Calculated properties

HSE06+D3(BJ)//r²SCAN+rVV10 run on Ir4 supported on trimethylsilylated α-cristobalite SiO₂(101) with OSiMe3 and OH surface densities of 2.4 and 2.4 nm⁻², respectively, unreacted with the surface (remark: the same calculation in r2SCAN+rVV10 missed its lab check; may include a change of the surface itself; an atom lies within the surface; rests on an intact structure that is metastable against reacting with the surface; the flat form isn't level) finished: total energy difference, heaped or upright configuration minus flat-lying configuration = 0.05 eV
RPBE run on Re_4 cluster on bare TaN(100) with a distorted cubic structure of the substrate, unreacted with the surface (remark: the same calculation in r2SCAN+rVV10 missed its lab check; rests on an intact structure that is metastable against reacting with the surface; a soft, vacancy-free slab, unlike the real crystal) finished: total energy difference, heaped or upright configuration minus flat-lying configuration = 0.39 eV
r²SCAN+rVV10 run on Nb_6/CoSi₂(111) (bare, Si-Co-Si-terminated), unreacted with the surface (remark: this method missed its lab check; a larger cell may hold a lower, longer shape; the flat form isn't level) finished: total energy difference, heaped or upright configuration minus flat-lying configuration = -0.01 eV
RPBE run on 5-atom Fe cluster on TiN(111) capped by 1 ML F occupying the N sites of the following layer, unreacted with the surface (remark: the same calculation in r2SCAN+rVV10 missed its lab check; a larger cell may hold a lower, longer shape; rests on an intact structure that is metastable against reacting with the surface; an idealized termination) finished: total energy difference, heaped or upright configuration minus flat-lying configuration = -1.17 eV